With PBE+D3(BJ), we obtain for trigonal In3GaSe4 (space group P3m1, trigonal) a m_h* (harmonic average over directions) of 0.121 m_0.
With r2SCAN+rVV10, we obtain for monoclinic Hg2SO4 (space group P2/c, monoclinic) (ε_biax = -3% in the (001) plane, all other strains zero) a m_h* (harmonic average over directions) of 0.503 m_0.
Calculations on monoclinic Ce3ZrO8 (space group C2/c, monoclinic) (biaxially strained by +1.2% in the (010) plane) with PBEsol (remark: doubtful) yield a m_h* (harmonic average over directions) of 2.110 m_0.
With PBEsol, we obtain for hexagonal La2O2S a m_h* (harmonic average over directions) of 1.546 m_0.
Calculations on orthorhombic AlPb2NbO6 (space group Pmm2, orthorhombic) with r²SCAN yield a m_h* (harmonic average over directions) of 0.514 m_0.
Calculations on a sheet of Mo2S3Se with SCAN (remark: doubtful) yield a m_h* (harmonic average over directions) of 2.902 m_0.
With PBEsol, we obtain for trigonal YSc2In3N6 (space group P3m1, trigonal) a m_h* (harmonic average over directions) of 0.408 m_0.
With LDA, we obtain for Si5GeN8 (space group Pm) (+3% biaxial strain in the (001) plane) a m_h* (harmonic average over directions) of 1.003 m_0.
With r²SCAN, we obtain for cubic SiGeO4 (space group F-43m, cubic) (remark: doubtful) a m_h* (harmonic average over directions) of 1.721 m_0.
Calculations on orthorhombic KLaTi2O6 (space group Pmm2, orthorhombic) ([001], [010] shear strain component = +3.6%) with PBE (remark: doubtful) yield a m_h* (harmonic average over directions) of 1.163 m_0.
With rev-vdW-DF2, we obtain for monoclinic MgGeO2 (space group Cm, monoclinic) (remark: doubtful) a m_h* (harmonic average over directions) of 1.834 m_0.
Calculations on BaSrTi2O6 (space group P4/mmm) (+1.5% biaxial strain in the (001) plane) with LDA (remark: doubtful) yield a m_h* (harmonic average over directions) of 1.090 m_0.
With PBEsol, we obtain for rhombohedral Sr4PtO6 (space group R-3c, rhombohedral) (remark: doubtful) a m_h* (harmonic average over directions) of 1.459 m_0.
Calculations on orthorhombic WMoSe3Te (space group Imm2, orthorhombic) with PBE (remark: doubtful) yield a m_h* (harmonic average over directions) of 0.975 m_0.
Calculations on trigonal InScO3 (space group P3m1, trigonal) (biaxially strained by -1.2% in the (11-20) plane) with GLLB-SC (remark: doubtful) yield a m_h* (harmonic average over directions) of 1.525 m_0.
With PBE, we obtain for BeZn3O4 (space group P3m1) a m_h* (harmonic average over directions) of 0.756 m_0.
Calculations on HfZr2O6 (space group C2) (+1.2% uniaxial strain along [100]) with r2SCAN+rVV10 (remark: doubtful) yield a m_h* (harmonic average over directions) of 2.175 m_0.
Calculations on CO2 (space group C2/c) with optB88-vdW yield a m_h* (harmonic average over directions) of 1.961 m_0.
Calculations on orthorhombic YSc6InN8 (space group Cmmm, orthorhombic) (biaxially strained by +4.5% in the (001) plane) with vdW-DF-cx (remark: doubtful: the gap is so narrow that the bands may be inverted) yield a m_h* (harmonic average over directions) of 0.358 m_0.
With MS2, we obtain for a sheet of PbSnO2 (+2% uniaxial strain in its plane, at right angles to a shortest lattice vector) a m_h* (harmonic average over directions) of 4.342 m_0.
Calculations on GaAlSb2 (space group Cm) (+4.5% shear strain between [100] and [010]) with vdW-DF-cx yield a m_h* (harmonic average over directions) of 0.068 m_0.
Calculations on ZrGeO4 (space group Pmn21) (+3% biaxial strain in the (100) plane, other dimensions held) with AM05 yield a m_h* (harmonic average over directions) of 1.959 m_0.
With PBE, we obtain for SrTiO3 (space group P4mm) (-0.8% biaxial strain in the (001) plane) (remark: doubtful) a m_h* (harmonic average over directions) of 1.182 m_0.
Calculations on NaGaTe2 (space group I-42d) with GLLB-SC yield a m_h* (harmonic average over directions) of 0.477 m_0.